Pd + Br dissociation channel of the isolated PdBr molecule
functional: PBE0-D3(BJ)//ωB97X-D3(BJ)
remark: not checked against measurements; includes a large, rough spin-orbit shift
bond dissociation energy at 0 K: 2.54 eV

CoI(CO)2 → Co(CO)2 + I (gas phase)
functional: r2SCAN-D4//ωB97X-D3(BJ)
remark: not checked against measurements; the double hybrid and the other functionals disagree
bond dissociation energy at 0 K: 2.74 eV